Calculated properties

Within HSE06-D3(BJ)//r2SCAN+rVV10 with a CCSD(T) cluster correction, the reaction Si2H6(g) → SiH3* + SiH3* (dissociative adsorption) at the two atoms of one dimer (bare Si and bare Si) on bromine-passivated (2×1) reconstruction of the silicon (001) surface, outside the reaction site (2.36 nm² surface cell) (remark: r2SCAN+rVV10 missed its lab check on barriers) is found to have an activation barrier (from the adsorbed state) of 0.88 eV, a transition-state energy (relative to the separated reactants) of 0.23 eV, a reverse barrier of 2.89 eV and an overall barrier (largest rise from any state to a later one) of 0.88 eV. The reaction Ru(EtCp)* + H2 → RuH* + EtCpH on amorphous SiO2 with 4.1 OH per nm², carrying the product of O-H* + Ru(EtCp)(dmpd) → O-Ru(EtCp)* + Hdmpd (1.45 nm² cell) was studied in r2SCAN+rVV10 (remark: not checked against measurements; one patch of a glass that a learned potential made; the precursor's own reaction is doubtful; the reference surface isn't in its lowest form; the reference surface relaxed to a lower form; the saddle may be that of another motion; the slab has a lower form), where its activation barrier (from the adsorbed state) equals 1.50 eV and its transition-state energy (relative to the separated reactants) equals 1.08 eV. The reaction HfCl4 → HfCl3* + Cl* (dissociative adsorption) on bare monoclinic HfO2(-111) (1.31 nm² cell) was studied in RPBE//r2SCAN+rVV10 (remark: r2SCAN+rVV10 missed its lab check on barriers; a lower path may exist), where its activation barrier (from the adsorbed state) equals 0.57 eV, its transition-state energy (relative to the separated reactants) equals -0.46 eV and its reverse barrier equals 0.42 eV. Within rev-vdW-DF2//r2SCAN+rVV10, the reaction BuCCH → C6H9* + H* (by C-H scission, opening one of the surface's Si-N bonds; BuCCH = 1-hexyne) on a-Si$_{3}$N$_{4}$ slab terminated by NH$_{2}$ (4.3 nm⁻²) and NH (4.3 nm⁻²) (1.16 nm² supercell) (remark: r2SCAN+rVV10 missed its lab check on barriers; its edge-sharing tetrahedra may be unusually reactive; one patch of a glass that a learned potential made; the slab has a lower form) is found to have an activation barrier (from the adsorbed state) of 1.56 eV and a transition-state energy (relative to the separated reactants) of 0.85 eV.